Task: estimate the r2SCAN meta-GGA result for In substituting for Ge in TaNbGe (Pnma) (1 in 8).
Answer: density of states within about 0.4 eV of the Fermi level 0.355 states/eV per atom

Task: estimate the DFT (PBEsol) result for substitutional platinum on the copper site in Nb4Cu3 intermetallic (Cmmm, #65) (1-in-12 replacement).
Answer: density of states within about 0.4 eV of the Fermi level 0.881 states/eV per atom

Q: What does r2SCAN meta-GGA give for Ta substituting for Nb in NbSn5 (Pmma) (1 in 4)?
A: The density of states within about 0.4 eV of the Fermi level is 0.428 states/eV per atom.

Task: estimate the DFT (PBEsol) result for substitutional ruthenium on the cobalt site in Fe6CoPt intermetallic (Pmmm, #47) (1-in-4 replacement).
Answer: density of states within about 0.4 eV of the Fermi level 0.846 states/eV per atom, spin polarisation near the Fermi level -27.64 %, net spin moment of the cell 71.44 μB and largest spin moment on one atom 2.791 μB

Task: estimate the DFT-LDA result for gallium(110) (Cmcm, #63) (13.1 Å slab).
Answer: density of states within about 0.4 eV of the Fermi level 0.368 states/eV per atom

Q: What does r²SCAN+rVV10 give for TiTaWMo intermetallic (F-43m, #216)?
A: The density of states within about 0.4 eV of the Fermi level is 1.147 states/eV per atom.

Task: estimate the DFT-LDA result for a neutral oxygen interstitial defect in Ca2RhPt3 intermetallic (R-3m, #166) (24 atoms/cell).
Answer: density of states within about 0.4 eV of the Fermi level 0.529 states/eV per atom

Q: What does BEEF-vdW give for a neutral rhodium vacancy defect in RhPdO2 delafossite (28 atoms/cell)?
A: The density of states within about 0.4 eV of the Fermi level is 0.540 states/eV per atom.

Task: estimate the optB86b-vdW result for Al substituting for Ni (site 5 of 6) in Co5Pt3Ni6 (P3m1) (16.7% Al).
Answer: density of states within about 0.4 eV of the Fermi level 1.297 states/eV per atom, spin polarisation near the Fermi level -60.25 %, net spin moment of the cell 11.63 μB and largest spin moment on one atom 1.796 μB

Q: What does HSE06 hybrid DFT give for substitutional germanium on the arsenic site (9-fold site) in strontium rhodium arsenide SrRh6As4 (P-6m2, #187) (1-in-12 replacement)?
A: The density of states within about 0.4 eV of the Fermi level is 0.349 states/eV per atom.

Q: What does DFT (PBEsol) give for substitutional ruthenium on the tungsten site (next to 8 W) in FeW3 intermetallic (Fm-3m, #225) (1-in-24 replacement)?
A: The density of states within about 0.4 eV of the Fermi level is 0.817 states/eV per atom, the spin polarisation near the Fermi level is 22.99 %, the net spin moment of the cell is 14.74 μB and the largest spin moment on one atom is 1.835 μB.

Q: What does r2SCAN meta-GGA give for Fe substituting for Co in RhCo8S8 (I4/mmm) (1 in 16)?
A: The density of states within about 0.4 eV of the Fermi level is 0.469 states/eV per atom.

Task: estimate the r2SCAN meta-GGA result for a neutral Pd vacancy (next to 3 Cu, 2 In and 7 Pd) in Pd4CuIn (C2/m) (36-atom cell).
Answer: density of states within about 0.4 eV of the Fermi level 0.471 states/eV per atom

Task: estimate the HISS result for substitutional chlorine on the sulfur site in La8P3NS3 (R-3m, #166) (1-in-6 replacement).
Answer: density of states within about 0.4 eV of the Fermi level 0.505 states/eV per atom

Task: estimate the HSE06 hybrid DFT result for a neutral copper vacancy defect in BaCu2Al3 intermetallic (P6/mmm, #191) (36 atoms/cell).
Answer: density of states within about 0.4 eV of the Fermi level 0.323 states/eV per atom

Task: estimate the DFT-LDA result for a neutral Mg-on-Cu antisite (6-fold site) in MgCu5 (F-43m) (48-atom cell).
Answer: density of states within about 0.4 eV of the Fermi level 0.351 states/eV per atom

Task: estimate the DFT (PBEsol) result for In substituting for Au in Co2AuSn (Pmmm) (under +1% of biaxial strain in the (100) plane ({110} on the underlying tetragonal axes), 25% In).
Answer: density of states within about 0.4 eV of the Fermi level 1.135 states/eV per atom, spin polarisation near the Fermi level -26.43 %, net spin moment of the cell 2.422 μB and largest spin moment on one atom 0.344 μB

Task: estimate the r2SCAN meta-GGA result for Sn8Bi2As3P (Pm, #6).
Answer: density of states within about 0.4 eV of the Fermi level 0.342 states/eV per atom and energy of mixing from Sn4BiP2 and Sn4BiAs2 in the R-3m structure 1.309 meV/atom

Q: What does optB86b-vdW give for ZrNi4Ga intermetallic (F-43m, #216)?
A: The density of states within about 0.4 eV of the Fermi level is 0.829 states/eV per atom.

Q: What does DFT (PBEsol) give for As substituting for O (next to 2 Cu) in Ba2CuO3 (Immm) (1 in 15)?
A: The density of states within about 0.4 eV of the Fermi level is 0.219 states/eV per atom.

Q: What does r2SCAN meta-GGA give for Nb6PtAl intermetallic (Pm-3, #200)?
A: The density of states within about 0.4 eV of the Fermi level is 1.124 states/eV per atom.

Q: What does DFT (PBEsol) give for Cl substituting for S (next to 3 Sn) in WSn3S4Se4 (R3m) (1 in 8) (remark: doubtful: the average over energy may be far from the value at the Fermi level itself, and can even change the other way)?
A: The density of states within about 0.4 eV of the Fermi level is 0.380 states/eV per atom.

Task: estimate the MVS result for substitutional zinc on the gallium site in niobium gallium nitride Nb2GaN (P63/mmc, #194) (12.5% Zn doping).
Answer: density of states within about 0.4 eV of the Fermi level 0.450 states/eV per atom

Q: What does r2SCAN meta-GGA give for a neutral Ag-on-Sc antisite (next to 4 Ag, 3 Al, 1 In and 6 Sc) in Sc4Ag2InAl (R-3m) (32-atom cell)?
A: The density of states within about 0.4 eV of the Fermi level is 0.709 states/eV per atom.

Q: What does r²SCAN+SOC give for substitutional germanium on the gallium site in molybdenum gallium carbide Mo2Ga2C (P63/mmc, #194) (1-in-16 replacement)?
A: The density of states within about 0.4 eV of the Fermi level is 0.391 states/eV per atom.

Task: estimate the r2SCAN meta-GGA result for Mg4Pd9AuP4 (Cm) (close pair).
Answer: density of states within about 0.4 eV of the Fermi level 0.236 states/eV per atom

Task: estimate the AM05 result for the niobium chromium nitride NbCrN (P4/nmm, #129).
Answer: density of states within about 0.4 eV of the Fermi level 0.403 states/eV per atom

Task: estimate the DFT (PBEsol) result for G-phase Ti6Ni7Al16.
Answer: density of states within about 0.4 eV of the Fermi level 0.424 states/eV per atom

Q: What does DFT (PBEsol) give for WTiSiGe3 (C2, #5)?
A: The density of states within about 0.4 eV of the Fermi level is 0.427 states/eV per atom.

Task: estimate the r2SCAN meta-GGA result for substitutional ruthenium on the rhodium site in A15 Cr3Rh (Pm-3n, #223) (1-in-8 replacement).
Answer: density of states within about 0.4 eV of the Fermi level 1.348 states/eV per atom

Q: What does r²SCAN+SOC give for Zn substituting for Au in NbAu2 (P6/mmm) (1 in 18)?
A: The density of states within about 0.4 eV of the Fermi level is 0.422 states/eV per atom.

Task: estimate the TM result for the potassium thallium telluride KTlTe5 (Cm, #8).
Answer: density of states within about 0.4 eV of the Fermi level 0.165 states/eV per atom